DFT results

| Crystal | Space group | Theory | Result |
|---|---|---|---|
| monoclinic V3Pd7 | C2/m, no. 12 | DFT (r2SCAN) | plasma frequency 2.47 eV; rms Fermi velocity 2.09 ×10⁵ m/s; resistivity times mean free path 18.5 ×10⁻¹⁶ Ω m²; lowest plasma frequency 1.87 eV; highest plasma frequency 3.14 eV; resistivity times mean free path along best axis 12.1 ×10⁻¹⁶ Ω m² |
| YNiRh2 | R-3m | DFT (r2SCAN) | field gradient Vzz (Rh) -4.68 ×10²¹ V/m²; field gradient's asymmetry (Rh) 0.18 |
| tetragonal CaTi2Pd9 | P4/mmm, no. 123 | DFT (r2SCAN) | interband ε2 (0.5 eV) 39; interband ε2 (0.75 eV) 15; interband ε2 (1 eV) 16; interband ε2 (1.25 eV) 29; interband ε2 (1.5 eV) 46; interband ε2 (2 eV) 36 |
| CaAu10Sn | Pmmm | DFT (r2SCAN) | interband ε2 (3 eV) 9.4; interband ε2 (5 eV) 5.0 |
| tetragonal Y2NbMnSi2 | P-4m2, no. 115 | DFT (r2SCAN) | field gradient Vzz (Y) 1.63 ×10²¹ V/m²; field gradient's asymmetry (Y) 0.74; field gradient Vzz (Nb) -3.00 ×10²¹ V/m²; field gradient's asymmetry (Nb) 0.00; quadrupole coupling size (Nb) 23.2 MHz; highest NQR line (Nb) 3.87 MHz |
| tetragonal LiPt2CdH | P4/mmm, no. 123 | DFT (r2SCAN) | field gradient Vzz (Li) -0.05 ×10²¹ V/m²; field gradient's asymmetry (Li) 0.00; quadrupole coupling size (Li) 0.046 MHz; highest NQR line (Li) 0.023 MHz; field gradient Vzz (Cd) -9.74 ×10²¹ V/m²; field gradient's asymmetry (Cd) 0.00 |
| monoclinic BaCrF5 | C2/c, no. 15 | r²SCAN+U | mean Bader basin volume (Ba) 25.1 Å³; mean Bader basin volume (Cr) 7.7 Å³; mean Bader basin volume (F) 16.5 Å³ |
| tetragonal Ce2RuZn4 | P4/nmm, no. 129 | DFT (r2SCAN) | mean Bader charge (Ce) 1.23 e; mean Bader charge (Ru) -0.85 e; mean Bader charge (Zn) -0.40 e |
| ScCoGe | P-62m | DFT (r2SCAN) | Curie Weiss temperature -199 K |
| tetragonal YMg2SnN | P4/mmm, no. 123 | DFT (r2SCAN) | interband ε2 (0.5 eV) 18; interband ε2 (0.75 eV) 12; interband ε2 (1 eV) 11; interband ε2 (1.25 eV) 11; interband ε2 (1.5 eV) 11; interband ε2 (2 eV) 14 |
| tetragonal FeCo2Al3 | P4/mmm, no. 123 | DFT (r2SCAN) | largest spin moment within a sphere 2.07 μB |
| La2Rh4AsP3 | P-4m2 | DFT (r2SCAN) | plasma frequency 3.18 eV; rms Fermi velocity 3.49 ×10⁵ m/s; resistivity times mean free path 18.5 ×10⁻¹⁶ Ω m²; lowest plasma frequency 1.80 eV; highest plasma frequency 3.69 eV; resistivity times mean free path along best axis 14.0 ×10⁻¹⁶ Ω m² |
| cubic LaYPd4 | F-43m, no. 216 | DFT (r2SCAN) | volume 19.4 Å³/atom |
| rhombohedral Sr3GaRhO6 | R-3c, no. 167 | DFT (r2SCAN) | mean electron effective mass 0.54 m_e |
| Mo2O2(PO4)(P2O7) | P21/c | r²SCAN+U | electron mass (along c) 2.3 m_e |
| hexagonal PdCu2Au3In3 | P-62m, no. 189 | DFT (r2SCAN) | states at the Fermi level 0.36 per eV per atom |
| monoclinic BaP2S6 | C2/c, no. 15 | r²SCAN+rVV10 | distance to the next valence band 0.15 eV |
| rhombohedral La2SbAs | R-3m, no. 166 | r²SCAN+rVV10 | formation energy -1.66 eV/atom |
| monoclinic LaFeN3 | C2/m, no. 12 | r²SCAN shifted to the HSE06 gap | refractive index at 589 nm (at 10° from a) 3.08; refractive index at 589 nm (along b) 3.50; refractive index at 589 nm (at 23° from c) 5.39 |
| hexagonal EuTl2 | P63/mmc, no. 194 | DFT (r2SCAN) | sizes of spin moments (with spin-orbit coupling, Eu) 6.90 μB |
| monoclinic LaSbO4 | C2/c, no. 15 | DFT (r2SCAN) | elastic constant (C44) 75.3 GPa; elastic constant (C55) 70.2 GPa; elastic constant (C66) 57.0 GPa; elastic constant (C15) -0.4 GPa; elastic constant (C25) -0.5 GPa; elastic constant (C35) -26.3 GPa |
| triclinic CsYGe2Cl8 | P-1, no. 2 | r²SCAN+rVV10 | mean electron effective mass 1.20 m_e |
| monoclinic LaRh3P2 | C2/m, no. 12 | DFT (r2SCAN) | states at the Fermi level 0.33 per eV per atom |
| tetragonal Ni15SnSb4 | P4/mmm, no. 123 | DFT (r2SCAN) | volume 12.6 Å³/atom |